crystal & system & method & remark & result \\
\hline
amorphous In-Ga-Zn oxide (In:Ga:Zn = 1:4:1) & Ga atom (neighbours O at 1.86, 1.89, 1.90 and 1.95 Å; nearest metal Ga at 2.90 Å; 2.39 Å from the defect) at an O vacancy holding one H (charge 0; as H on metal; the missing O was bonded to 1 In and 3 Ga; nearest metals Ga at 1.8 Å, Ga at 2.0 Å, Ga at 2.4 Å, In at 2.5 Å and Ga at 3.3 Å) & HSE06 on r2SCAN geometries & a learned potential made the glass; this form is never the stable one in HSE06 & s contribution to the local spin moment in the PAW sphere 0.018 electrons; p-projected spin density integrated over the atomic PAW sphere 0.030 electrons; on-site d spin population (PAW sphere) 0.016 electrons \\
InGaZnO$_{4}$ (amorphous, low density, 5.53 g/cm³) & O atom (neighbours In at 2.15 Å (which has 4 O), In at 2.16 Å (6 O), Zn at 2.27 Å (5 O), In at 2.29 Å (5 O); 3.55 Å from the defect) at an O vacancy holding one H (charge 0; as H on metal; the missing O was bonded to 2 In and 1 Ga; nearest metals Ga at 1.7 Å, In at 2.6 Å, Ga at 2.9 Å, Zn at 3.2 Å and Ga at 3.5 Å) & LAK on r2SCAN geometries & a learned potential made the glass; it may ionize in a larger cell; this form is never the stable one in HSE06 & s contribution to the local spin moment in the PAW sphere 0.009 electrons; p-projected spin density integrated over the atomic PAW sphere 0.048 electrons \\